First-principles data

Compound; System; Functional; Remark; Transition-state energy (relative to the separated reactants) [eV]; Activation barrier (from the adsorbed state) [eV]; Reaction energy (from the separated reactants to the adsorbed products) [eV]
a-SiO2 in the dried state (surface concentration of free OH: 1.4/nm²) with Si sites that are strained and exposed; "reaction MoCl5 → MoCl4* + Cl* at a full inhibitor layer of butanethiol (bound by BuSH → C4H9S* + H*; 0.7 per nm²), 1.45 nm² supercell"; HSE06-D3(BJ)//r2SCAN+rVV10; "not checked against measurements; one patch of a glass that a learned potential made; the slab has a lower form"; -0.01; 1.04; -1.54